Simulation summary

Within HSE06, on the structure from r²SCAN, of the electrons alone, at long wavelengths, FeBi$_{3}$O$_{6}$ [Cmc2$_{1}$, #36] is found to have a Δn of 0.088 and an index of refraction of 2.378. Within HSE06, of the electrons alone, at long wavelengths, beta-Ga2O3 [C2/m] is found to have a Δn of 0.037 and an index of refraction of 1.893. Measurements on it find a refractive index of 1.92 (at 589 nm). AsO$_{2}$ [Pnma, #62] was studied in r²SCAN, of the electrons alone, at long wavelengths, where its Δn equals 0.111 and its index of refraction equals 1.874. ilmenite-type SnMgO$_{3}$ [R$\bar{3}$, #148] was studied in r²SCAN, of the electrons alone, at long wavelengths, where its Δn equals 0.089 and its index of refraction equals 1.889. HfSnO4 [Cmmm] was studied in r²SCAN, of the electrons alone, at long wavelengths, where its Δn equals 0.131 and its index of refraction equals 2.044. CaTe$_{2}$O$_{5}$ [P2$_{1}$/c, #14] was studied in r²SCAN, of the electrons alone, at long wavelengths, where its Δn equals 0.167 and its index of refraction equals 1.883. Within HSE06, on the structure from r²SCAN, of the electrons alone, at long wavelengths, Fe$_{7}$Ca$_{2}$O$_{11}$ [C2/m, #12] is found to have a Δn of 2.027 and an index of refraction of 3.196. Within r²SCAN, of the electrons alone, at long wavelengths, Ta$_{2}$BaO$_{6}$ [P$\bar{3}$1m, #162] is found to have a Δn of 0.241 and an index of refraction of 1.924. Within r²SCAN, of the electrons alone, at long wavelengths, α-quartz-type GaAsO4 [P3121] is found to have a Δn of 0.028 and an index of refraction of 1.707. Within HSE06, of the electrons alone, at long wavelengths, Sc2GeO5 [C2/c] is found to have a Δn of 0.017 and an index of refraction of 1.852. Within PBEsol+U, on the structure from r²SCAN, of the electrons alone, at long wavelengths, U$_{2}$Y$_{3}$O$_{10}$ [C2/m, #12] is found to have a Δn of 0.111 and an index of refraction of 2.433. zircon-type ScAsO4 [I41/amd] was studied in HSE06, of the electrons alone, at long wavelengths, where its Δn equals 0.135 and its index of refraction equals 1.889.